DFT results

α-quartz germania (No. 152), Cl at an interstitial site (Cl<sub>i</sub>), most stable configuration on the diffusion path | HSE (remark: a rival form or path lies close; not checked against measurements) | trace of the relaxation volume tensor for q = -1, E<sub>F</sub> at the VBM: 33.6 Å³ | relaxation volume of the defect with charge -1, electron chemical potential at the CBM: 24.6 Å³
3C-SiC (F-43m), Au on Si's site, in its lowest form at each charge | r²SCAN (remark: the spin is unsure; not checked against measurements) | trace of the relaxation volume tensor for q = +1, E<sub>F</sub> at the VBM: 8.1 Å³ | relaxation volume of the defect with charge +1, electron chemical potential at the CBM: 7.7 Å³ | gradient of formation energy against tensile biaxial strain, (001) plane, charge +1, p-type limit (E<sub>F</sub> at VBM): -156 meV/% | dE_f/dε for uniaxial stress ∥ [110] (ε > 0 in tension, q = +1, E<sub>F</sub> = E<sub>VBM</sub>, min. over orientations): -83 meV/% | max. dE_f/dε over orientations (uniaxial stress ∥ [110], tensile ε > 0, q = +1, E<sub>F</sub> = E<sub>VBM</sub>): -83 meV/%
hexagonal gallium nitride, pair made of a Mg-for-Ga substitution and a Li-for-Ga substitution (MgGa–LiGa), lowest-energy configuration for each charge state | r²SCAN (remark: the pair may not be bound; not checked against measurements) | trace of the relaxation volume tensor for q = -2, E<sub>F</sub> at the VBM: 5.0 Å³ | relaxation volume of the defect with charge -2, electron chemical potential at the CBM: -6.4 Å³ | gradient of formation energy against tensile biaxial strain, (001) plane, charge -2, p-type limit (E<sub>F</sub> at VBM): -104 meV/% | dE_f/dε for uniaxial stress ∥ [100] (ε > 0 in tension, q = -2, E<sub>F</sub> = E<sub>VBM</sub>, min. over orientations): -36 meV/% | max. dE_f/dε over orientations (uniaxial stress ∥ [100], tensile ε > 0, q = -2, E<sub>F</sub> = E<sub>VBM</sub>): -33 meV/%
alpha-beryllium oxide, pair made of a Li-for-Be substitution and a B-for-Be substitution (LiBe–BBe), lowest-energy configuration for each charge state | HSEsol (remark: not checked against measurements) | defect relaxation volume for q = 0: 1.6 Å³ | strain derivative of the formation energy in charge state 0 under tensile biaxial strain in the (001) plane: -55 meV/% | dE_f/dε for uniaxial stress ∥ [100] (ε > 0 in tension, q = 0, min. over orientations): -34 meV/% | rate of change of the formation energy with uniaxial-stress tensile strain along [100], q = 0, highest value over orientations: -14 meV/%